First-principles data

Calculations on O transfer from adsorbed MoOBr to the Mo/Si-terminated tetragonal MoSi2(110) surface to give MoBr* and O* with optB88-vdW//rev-vdW-DF2 (remark: the same calculation in rev-vdW-DF2 missed its lab check; the saddle has no imaginary mode on a rigid slab) yield an E_a from the adsorbed reactant of 1.19 eV.